Calculated properties

According to HSEsol, Mn2Co3Al (Cmmm, #65) (remark: doubtful) has a lowest optical phonon at the zone centre (negative if imaginary) of 53.01 cm⁻¹.